Within PBE+U, K2AgCrF6 (Fm-3m) is found to have a magnetic moment of 0.30 μB/atom.